{"compound": "monoclinic SrPtPd2As", "space_group": "C2/m", "system": "Ca at the Sr position, 1 in 6", "method": "r2SCAN+SOC", "density of states N(E) averaged over approximately EF ± 0.4 eV [states/eV per atom]": 0.444}
{"compound": "hexagonal Ti2PtAl3(10-10) surface", "space_group": "P63/mmc", "system": "13.4 Å film", "method": "PBEsol", "magnetic moment [μB/atom]": 0.12}
{"compound": "Cs4RhO4", "space_group": "I4/m", "system": "N substituting for O, 1 in 16", "method": "r2SCAN+rVV10", "remark": "not the ground state", "energy of substitution [eV]": 4.01}
{"compound": "hexagonal MgFe2", "space_group": "P63/mmc", "method": "PBEsol", "volume [A^3/atom]": 12.9}
{"compound": "cubic double perovskite Ba2YMoO6(110) surface", "system": "11.8 Å film", "method": "LDA", "remark": "doubtful: it includes the strain energy of another functional's geometry", "surface formation energy [J/m2]": 1.52}
{"compound": "tetragonal Ta2WAl", "space_group": "P4/mmm", "system": "Zn at the Al position, 1 in 8", "method": "vdW-DF3-opt1", "density of states N(E) averaged over approximately EF ± 0.4 eV [states/eV per atom]": 0.591}
{"compound": "CoSn", "system": "(10-10) film, about 10 Å thick, with Si for the outermost Sn", "method": "rev-vdW-DF2", "work function φ [eV]": 5.02}
{"compound": "monoclinic Cd6SSe2Te3", "space_group": "Cm", "system": "Ga at the Cd position (site 5 of 6), 1 in 18", "method": "PBEsol", "calculated energy gap between occupied and unoccupied states [eV]": 0.000}
{"compound": "monoclinic ordered TiSi0.75Ge0.25", "space_group": "P2/m", "system": "neutral Si vacancy defect (site 3 of 3), 32-atom cell", "method": "HISS", "density of states N(E) averaged over approximately EF ± 0.4 eV [states/eV per atom]": 0.401}
{"compound": "Mg3La3PdAu2", "space_group": "P-62m", "system": "(10-10) surface, 13.4 Å film", "method": "r2SCAN+SOC", "calculated bandgap [eV]": 0.00}
{"compound": "LaScAgGa", "system": "(110) film, about 13 Å thick, with Sn for the outermost Ga", "method": "PBEsol", "average distance from each atom to its closest neighbor [Å]": 2.940, "height difference Δz between the highest and lowest atoms [Å]": 10.77, "nearest-neighbour separation between a substitutional atom and the host film [Å]": 3.021}
{"compound": "trigonal La3Te2S(10-10) surface", "space_group": "P-3m1", "system": "11.2 Å film", "method": "HSE12s", "density of states N(E) averaged over approximately EF ± 0.2 eV [states/eV per atom]": 0.700}
{"compound": "YFBr2", "system": "neutral F vacancy in a sheet, 36-atom cell", "method": "r2SCAN", "cell spin magnetic moment [μB]": 1, "largest atomic spin magnetic moment [μB]": 0.077}
{"compound": "Co2Cu3Al2", "space_group": "R3m", "system": "(11-20) surface, 5.2 Å film", "method": "r2SCAN", "work function φ [eV]": 4.22}
{"compound": "LiLuTe2", "space_group": "R-3m", "system": "(11-20) surface, 6.3 Å film", "method": "r2SCAN", "ionization energy [eV]": 4.63}
{"compound": "monoclinic MgCdZnTe3(010) surface", "space_group": "Cm", "system": "6.7 Å film", "method": "r2SCAN", "calculated direct band gap [eV]": 2.375}
{"compound": "hexagonal Sc5Si3", "space_group": "P63/mcm", "system": "Y at the Sc position (15-fold site), 1 in 30", "method": "r2SCAN+SOC", "density of states N(E) averaged over approximately EF ± 0.4 eV [states/eV per atom]": 0.606}
{"compound": "double perovskite Ca2ScSbO6(010) surface", "system": "8.5 Å film", "method": "HSE06", "surface formation energy [J/m2]": 1.42}
{"compound": "rhombohedral ScInO(10-11) surface", "space_group": "R-3m", "system": "11.8 Å film", "method": "r2SCAN+D3(BJ)", "surface formation energy [J/m2]": 1.02}
{"compound": "corundum-type Ti2O3", "space_group": "R-3c", "system": "Au substituting for Ti, 3.57% Au", "method": "r2SCAN", "length of lattice vector a [Å]": 5.106, "unit-cell parameter c [Å]": 13.82, "average distance from the dopant site to its 6 nearest neighbors [Å]": 2.476, "volumetric strain based on volume per atom [%]": 0.818}
{"compound": "monoclinic ordered Ge2.5Si1.5C3", "space_group": "Cm", "system": "Al at the Ge position (site 5 of 5), 1 in 20", "method": "r2SCAN+SOC", "density of states N(E) averaged over approximately EF ± 0.4 eV [states/eV per atom]": 0.037}
{"compound": "orthorhombic VCr3(001) surface", "space_group": "Cmcm", "system": "6.0 Å film", "method": "LDA", "calculated bandgap [eV]": 0.00}
{"compound": "SrCu2O3", "space_group": "Cmmm", "system": "Co substituting for Cu, 25% Co", "method": "HSE06", "cell spin magnetic moment [μB]": 2, "largest atomic spin magnetic moment [μB]": 2.575}
{"compound": "tetragonal ordered In0.6Ga0.4Te0.6Se0.4", "space_group": "I4/mmm", "method": "r2SCAN", "volume [A^3/atom]": 26.3}